DFT-r2SCAN predicts that CaLa2Pd4Ge3 [P-4m2] has an optical reflectivity R at 450 nm of 41 %, an optical reflectivity R at 550 nm of 44 %, an optical reflectivity R at 633 nm of 47 % and an optical reflectivity R at 650 nm of 48 %. DFT-r2SCAN gives Ca4Ag2Zn [R-3m] an optical reflectivity R at 450 nm of 43 %, an optical reflectivity R at 550 nm of 63 %, an optical reflectivity R at 633 nm of 77 % and an optical reflectivity R at 650 nm of 77 %. DFT-r2SCAN predicts that MgPt2Si [Cmcm] has an optical reflectivity R at 450 nm of 48 %, an optical reflectivity R at 550 nm of 48 %, an optical reflectivity R at 633 nm of 51 % and an optical reflectivity R at 650 nm of 53 %. DFT-r2SCAN predicts that Pd8Sn2Sb [C2/m] has an optical reflectivity R at 450 nm of 49 %, an optical reflectivity R at 550 nm of 51 %, an optical reflectivity R at 633 nm of 55 % and an optical reflectivity R at 650 nm of 55 %. DFT-r2SCAN predicts that CuCo2S4 [Fd-3m] has an optical reflectivity R at 450 nm of 42 %, an optical reflectivity R at 550 nm of 47 %, an optical reflectivity R at 633 nm of 45 % and an optical reflectivity R at 650 nm of 44 %. r²SCAN+rVV10 predicts that Mg5Bi2 [C2/c] has an optical reflectivity R at 450 nm of 66 %, an optical reflectivity R at 550 nm of 63 %, an optical reflectivity R at 633 nm of 65 % and an optical reflectivity R at 650 nm of 65 %. DFT-r2SCAN predicts that Sc3In2 [R-3m] has an optical reflectivity R at 450 nm of 50 %, an optical reflectivity R at 550 nm of 49 %, an optical reflectivity R at 633 nm of 46 % and an optical reflectivity R at 650 nm of 46 %. r²SCAN+rVV10 predicts that Y8SiBi3Te4 [R-3m] has an optical reflectivity R at 450 nm of 32 %, an optical reflectivity R at 550 nm of 36 %, an optical reflectivity R at 633 nm of 35 % and an optical reflectivity R at 650 nm of 34 %.